BGaNP (space group P3m1, no. 156) (biaxially strained by -1.2% in the (0001) plane) was studied in optB88-vdW, where its reciprocal of the direction-averaged inverse hole effective mass equals 0.406 mₑ.

Pb$_5$SnTe$_6$ (space group C2/m, no. 12) (biaxially strained by +0.75% in the (100) plane) was studied in HISS, where its computed minimum vertical band gap equals 0.977 eV, its energy relative to the unstrained structure equals 0.763 meV/atom and its average of the two in-plane principal stresses (tension taken as positive) equals 0.492 GPa.